Computed values

* monoclinic CuF3 (C2/m): rVV10 volume 12.5 Å³/atom
* tetragonal ordered YP0.5Sb0.5 (P4/mmm): LDA volume 24.6 Å³/atom